DFT results

r2SCAN+rVV10 predicts that SSe8 (P2/c) (temperature: 300) has a κ_L,c(300 K) from DFT (r2SCAN) + phonon BTE of 0.44 W/(m·K). r2SCAN+rVV10 gives HgTe2 (P3221) a magnetic moment per atom of 0.00 μB/atom.